r²SCAN+rVV10 gives U₂TeSe₂ in Pnma a formation enthalpy of -1.46 eV/atom. r²SCAN+rVV10 gives cryolite-type ScNa₃Cl₆ a formation enthalpy of -2.30 eV/atom. r²SCAN+U gives MoClF2 in P42/mnm a formation enthalpy of -2.26 eV/atom. r²SCANh gives AgKC₂O₅ in C2/c a formation enthalpy of -1.34 eV/atom.